| formula | symmetry | system | theory | remark | net magnetic moment μ [μB per atom] | experimental value |
|---|---|---|---|---|---|---|
| Mn2Co3Si | Cmmm, orthorhombic | - | TASK | - | 1.62 | - |
| NbFe2Te3 | P21/m | sheet, 1 layer | HSE06 | - | 0.81 | - |
| ordered VSe0.75S1.25 | Cm, monoclinic | - | rVV10 | - | 0.21 | - |
| Cr2Rh2C | R-3m | (10-11) surface, 4.7 Å film | r²SCAN | doubtful | 0.19 | - |
| GdCo2B2 | I4/mmm, tetragonal | - | PBEsol+SOC | - | 1.39 | saturation moment per atom = 1.28 μB |
| Fe2Ni3Al3 | Amm2, orthorhombic | - | MS-PBEl | - | 0.61 | - |
| Rh6CoPt2 | C2/m | - | r2SCAN+rVV10 | - | 0.51 | - |
| (100) FeB surface | Cmcm, orthorhombic | 5.7 Å film | HSE06 | - | 1.26 | - |
| (110) Ti2CoCu surface | P4mm, tetragonal | 4.3 Å film | GGA-PBEsol | - | 0.00 | - |
| (110) RhCo4Ga5 surface | P4/mmm, tetragonal | 4.1 Å film | GGA-PBEsol | - | 0.30 | - |
| Rh2Ge | - | (100) film, about 11 Å thick, with Co for the outermost Rh | GGA-PBEsol | - | 0.18 | - |
| (100) Co2B surface | I4/mcm, tetragonal | 4.9 Å film | r²SCAN | - | 0.90 | - |